{"compound": "cassiterite (tin dioxide)", "system": "carbon substitutional on oxygen, spin-1/2 center with charge +3 and roughly C1 symmetry", "method": "HSE06 hybrid DFT", "remark": "this charge is never the stable one; a lower, rearranged state exists", "total spin population on the C atoms [electrons]": 0.49, "total spin population on the O atoms [electrons]": 0.38, "total spin population on the Sn atoms [electrons]": 0.13}
{"compound": "4H-silicon carbide", "space_group": "#186", "system": "vacancy-scandium pair (V_C–Sc_Si), polytype: 4H, defect charge: 0, total spin: 1/2, C site: hexagonal, Si site: quasi-cubic, approx. defect point group: Cs", "method": "r2SCAN on HSE06 geometries", "total spin population on the C atoms [electrons]": 0.25, "total spin population on the Sc atoms [electrons]": 0.15, "total spin population on the Si atoms [electrons]": 0.60}
{"compound": "bixbyite indium(III) oxide", "system": "hydrogen-carbon pair (H_i–C_O), spin-1/2 center with charge 0 and roughly C1 symmetry", "method": "PBEsol on HSE06 geometries", "remark": "this charge is never the stable one", "total spin population on the C atoms [electrons]": 0.57, "total spin population on the H atoms [electrons]": 0.06, "total spin population on the In atoms [electrons]": 0.06, "total spin population on the O atoms [electrons]": 0.31}
{"compound": "ferroelectric orthorhombic hafnia", "system": "tantalum-carbon pair (Ta_Hf–C_O), net charge 0, electron spin 1/2, host O site with 3 bonds to Hf averaging 2.10 Å, symmetry close to C1", "method": "r2SCAN on HSE06 geometries", "remark": "this charge is never the stable one; the electron may be partly the host's own", "total spin population on the C atoms [electrons]": 0.67, "total spin population on the Hf atoms [electrons]": 0.02, "total spin population on the O atoms [electrons]": 0.24, "total spin population on the Ta atoms [electrons]": 0.07}
{"compound": "beta-silicon nitride", "space_group": "#176", "system": "hafnium-carbon pair (Hf_Si–C_Si), spin-1/2 center with charge +1 and roughly C1 symmetry", "method": "r2SCAN on HSE06 geometries", "total spin population on the C atoms [electrons]": 0.00, "total spin population on the Hf atoms [electrons]": 0.00, "total spin population on the N atoms [electrons]": 0.99, "total spin population on the Si atoms [electrons]": 0.01}
{"compound": "diamond (carbon)", "system": "substitutional platinum, charge state -1, total spin 3/2, approximate point group Td (-43m)", "method": "PBEsol on HSE06 geometries", "total spin population on the C atoms [electrons]": 2.19, "total spin population on the Pt atoms [electrons]": 0.81}